First-principles data

Q: What does RPBE at r²SCAN's lattice give for Mg on C's site next to O on C's site in C (space group Fd-3m) (charge 0, C1 but nearly Cs symmetry) (remark: the ground state's spin is unsure)?
A: The average distance between the defect O atom and 2 neighboring C atoms is 1.432 angstrom.